crystal; symmetry; case; method; remark; result; measured
cubic NiTe (nickel(II) telluride); #216; -; r²SCAN+rVV10; -; ΔEf -0.05 eV atom⁻¹; NiTe (NiAs type, P63/mmc): formation enthalpy -37.6 kJ/mol (298 K)
tetragonal lithium strontium platinum phosphide LiSrPt₂P; #129; -; a learned potential, on a structure that the potential relaxed and DFT didn't; -; "volume after relaxation with a machine-learning interatomic potential instead of DFT 18.46 Å³ per atom; MLIP formation energy (MLIP-relaxed structure, no DFT relaxation) -0.672 eV atom⁻¹; machine-learned force field energy above the hull of competing phases (MLFF-optimised geometry, not optimised by DFT) 220 meV atom⁻¹"; -
orthorhombic cadmium platinum oxide CdPtO₃; #63; -; r2SCAN; -; "ρ 10.40 g cm⁻³; decomposition energy (negative if stable) 47 meV atom⁻¹; E_coh per atom 3.96 eV atom⁻¹"; -
Lu2PI2; P-3m1; -; PBEsol; -; "phonon-limited electrical resistivity at 300 K in the lowest-resistivity direction 18.23 μΩ cm; ratio of the largest to the smallest principal resistivity 29.72; electron-phonon resistivity at 77 K in the Ziman approximation 4.91 μΩ cm; temperature coefficient of resistivity (TCR) due to electron-phonon scattering at 300 K 0.36 % per K; electron momentum relaxation time at 300 K (Drude model) 16.7 fs; ħω_p (PBEsol) 3.30 eV"; -
chalcopyrite copper aluminum telluride; -; -; r2SCAN; -; "high-frequency relative permittivity 8.59; frequency of the lowest Γ-point optical mode 61 cm-1; frequency of the highest optical mode at the Γ point (LO–TO splitting included) 330 cm-1; 1/ε∞ − 1/ε_0 0.0178"; -
trigonal yttrium scandium selenide YScSe₂; #164; wavelength: 633, thickness: 10; PBEsol; -; "C* 22; total solar absorptance of a smooth, flat surface 55 %; daylight transmission through a film of thickness 10 nm 60 %; spectral width of the hyperbolic region 0.00 eV"; -
orthorhombic Ba₂HOI; #67; -; r²SCAN+rVV10; -; "ρ 4.96 g cm⁻³; decomposition energy (negative if stable) -36 meV atom⁻¹; E_coh per atom 4.28 eV atom⁻¹"; -
rhombohedral copper rhodium oxide CuRhO₂; #166; -; LDA; -; magnetic moment 0.00 μ_B/atom; -
orthorhombic (NO₂)PF₆; #65; -; the Bethe-Salpeter equation for an X-ray absorption spectrum (on r²SCAN's bands); -; σ_abs at the first N K-edge XAS peak (BSE) 14.958 Mb; -
WAlB; Cmcm; -; r²SCAN, at 300 K with vibrations; -; phonon-corrected volume V at 300 K from the r2SCAN meta-GGA 11.64 Å³ per atom; -
Cs2InSbCl6; Fm-3m; -; r²SCAN+rVV10 with independent particles and HSE06's gap, at long wavelengths; -; "zero-frequency birefringence at the independent-particle level 0.000; static refractive index in the independent-particle approximation 2.51"; -
rhombohedral PbBi₂Po₂Te₂; #166; -; r2SCAN; -; high-frequency relative permittivity 33.05; -
trigonal Ti₄GaN₂H; #156; -; PBEsol; -; magnetic moment 0.00 μ_B/atom; -
elpasolite-type Cs₂AgInF₆; -; -; r2SCAN; -; computed bandgap 2.76 eV; -
Pb3Sb2Te6; C2/m; -; HSE06; -; computed bandgap 1.06 eV; -
trigonal RbIrSeS; #156; -; r2SCAN; -; V/N 22.9 Å³ per atom; -
hexagonal Y-Hg-Zn compound Y₂HgZn₃; #191; -; PBE; -; ΔEf -0.43 eV atom⁻¹; -
CdInGa3; I4mm; -; r2SCAN; -; "ρ 6.77 g cm⁻³; E_coh per atom 2.32 eV atom⁻¹; Fermi-level density of states 0.329 per eV per atom"; -
orthorhombic niobium technetium germanide NbTc₂Ge; #63; -; r2SCAN; -; magnetic moment 0.00 μ_B/atom; -
orthorhombic magnesium tin sulfide Mg₂SnS₄; #65; -; r²SCAN with independent particles and r²SCAN's gap, where absorption reaches 1 per μm; by direct transitions alone, 0.46 eV above the indirect gap; threshold energy hν for an absorption coefficient of 1 per micron 2.15 eV; -
Cd7Sb2; R-3m; -; r²SCAN+rVV10, from the optical spectrum; -; intraband plasma frequency 5.93 eV; -
RaNiO2; Cmcm; -; r²SCAN+rVV10; -; V/N 16.4 Å³ per atom; -
rhombohedral rubidium potassium tantalum oxide RbKTa₂O₆; #160; -; at 0 K, r²SCAN; -; "maximum clamped Pockels coefficient r^S 73.32 pm/V; n³r^S in the optimum orientation 779.1 pm/V; highest ratio of constant-strain n³r to relative permittivity along the field 8.49 pm/V"; -
orthorhombic rubidium copper tantalum sulfide Rb₂CuTaS₄; #70; -; r²SCAN+rVV10 with independent particles and HSE06's gap, at 589 nm; -; "birefringence Δn at 589 nm for a photon energy below the direct gap 0.227; n at 589 nm (for ħω < direct Eg) 2.26"; -